r²SCAN run on LaMg2Pd4Zn intermetallic in R-3m, #166 finished: states at the Fermi level per eV per atom of its element (La 5d) = 1.18, states at the Fermi level per eV per atom of its element (La 4f) = 0.12, states at the Fermi level per eV per atom of its element (Pd 4d) = 0.17, states at the Fermi level per eV per atom of its element (Zn 3d) = 0.008